r²SCAN run on In-Ga-Zn oxide (amorphous, 4:1:1 metal atomic ratio), O atom (bonded to 3 In; 3.38 Å from the defect) at interstitial H (charge -1; as H on metal; nearest metals In at 1.8 Å, In at 2.1 Å, Zn at 3.0 Å, In at 3.1 Å and In at 3.4 Å) (remark: such values missed their lab check; a learned potential made the glass; usually not the lowest form at this charge) finished: ¹⁷O quadrupolar coupling constant C_Q = 4.38 MHz, electric field gradient asymmetry parameter = 0.17